First-principles data

Task: estimate the HSE06 on r2SCAN geometries result for a Ga atom (neighbours O at 1.83, 1.84 and 1.89 Å; H at 1.59 Å; nearest metal Zn at 3.09 Å; 1.59 Å from the defect) at an O vacancy holding one H (charge -1; as H on metal; the missing O was bonded to 2 In, 1 Ga and 1 Zn; nearest metals Zn at 1.8 Å, Ga at 1.9 Å, In at 2.0 Å, In at 2.6 Å and In at 3.8 Å) in a-InGaZnO₄ at a low density of 5.24 g/cm³ (remark: such values missed their lab check; a learned potential made the glass; it may ionize in a larger cell; metals trap two of the electrons, and in HSE06 such forms are almost never as stable as charge +1).
Answer: C_Q(⁷¹Ga) -16.4 MHz and η (EFG) 0.89